Ta substituting for one Ti atom at a depth of 1.8 Å in Si-terminated C54 TiSi2(111), axes a < b < c / RPBE on rescaled rev-vdW-DF2 geometries (remark: the same calculation in rev-vdW-DF2 missed its lab check on pure metals; the clean surface is partly reconstructed) / ΔE_sub (Ta from Ta(s), Ti to Ti(s)): 0.40 eV / segregation energy relative to the equivalent site 4.7 Å below the surface (negative if this site is favored): 0.16 eV
single magnesium atom substituted into the palladium lattice 4.5 Å beneath the (111) face / r²SCAN+rVV10 on rescaled rev-vdW-DF2 geometries (remark: the same calculation in rev-vdW-DF2 missed its lab check on pure metals) / ΔE_sub (Mg from Mg(s), Pd to Pd(s)): -2.17 eV
N-substituted Ir(100) (one host atom replaced in the top layer), N relaxes off the site / BEEF-vdW on rescaled rev-vdW-DF2 geometries (remark: the same calculation in rev-vdW-DF2 missed its lab check on pure metals; the real surface reconstructs, unlike this one) / N-on-Ir defect formation energy E_f (chemical potentials: gas-phase NH3 − 3/2 H2 for N, elemental solid for Ir): 1.24 eV / segregation energy relative to the equivalent site 3.8 Å below the surface (negative if this site is favored): -3.50 eV
single molybdenum atom substituted into the rhodium lattice 1.2 Å beneath the (110) face / r²SCAN+rVV10 on rescaled rev-vdW-DF2 geometries (remark: the same calculation in rev-vdW-DF2 missed its lab check on pure metals) / ΔE_sub (Mo from Mo(s), Rh to Rh(s)): -1.23 eV / segregation energy relative to the equivalent site 5.2 Å below the surface (negative if this site is favored): -0.20 eV
one platinum atom incorporated on the molybdenum sublattice of tetragonal MoSi2 at 1.1 Å below the silicon-terminated (112) face / RPBE on rescaled rev-vdW-DF2 geometries (remark: the same calculation in rev-vdW-DF2 missed its lab check on pure metals) / ΔE_sub (Pt from Pt(s), Mo to Mo(s)): 0.37 eV / segregation energy relative to the equivalent site 5.0 Å below the surface (negative if this site is favored): -0.95 eV
single antimony atom substituted into the ruthenium lattice 3.0 Å beneath the (10-10) face / RPBE on rescaled rev-vdW-DF2 geometries (remark: the same calculation in rev-vdW-DF2 missed its lab check on pure metals) / Sb-on-Ru defect formation energy E_f (chemical potentials: gas-phase SbH3 − 3/2 H2 for Sb, elemental solid for Ru): 0.15 eV / segregation energy relative to the equivalent site 4.6 Å below the surface (negative if this site is favored): 0.18 eV
As substituting for one Si atom at a depth of 4.2 Å in Si-terminated TaSi2(10-12) / rev-vdW-DF2 (remark: this method missed its lab check on pure metals) / As-on-Si defect formation energy E_f (chemical potentials: gas-phase AsH3 − 3/2 H2 for As, elemental solid for Si): -0.36 eV